Calculated properties

Ag₃GeF₇ (R3m, rhombohedral); SevenNet-l3i5 (machine-learned potential); volume per atom: 13.8 Å³/atom
CaO₂ (calcium dioxide) (I4/mmm, tetragonal), 8 GPa; PBEsol; volume per atom: 10.9 Å³/atom
Co3Ir (Immm); PBEsol; volume per atom: 11.6 Å³/atom
Pu2C3-type diyttrium tricarbide; PET-OMat-S (machine-learned potential); volume per atom: 14.0 Å³/atom